First-principles data

r2SCAN+rVV10 run on Mn2Rh9Cu in P4/mmm, neutral Cu-on-Mn antisite, 48-atom cell, from the pure elements (remark: doubtful: it includes the strain energy of another functional's geometry) finished: E_f = 1.27 eV
r2SCAN+rVV10 run on Co2FeAl in Fm-3m, Sn substituting for Co, 1 in 16 finished: N(E) within ~0.4 eV of E_F = 0.329 states/eV per atom, DOS spin polarization near E_F = 3.71 %, total spin moment m_s of the cell = 41.62 μ_B, largest single-site spin moment (m_max) = 3.030 μ_B
PBEsol run on CrPt4PdP in P4/mmm, neutral P interstitial, 28-atom cell, from the pure elements finished: E_f = 1.96 eV
MS-B86bl run on LaAuInGa2, slab cut parallel to the (100) plane, ~9 Å slab cut parallel to {100} of the tetragonal parent structure, with Al occupying the outermost Ga sites finished: N(E) within ~0.2 eV of E_F = 0.649 states/eV per atom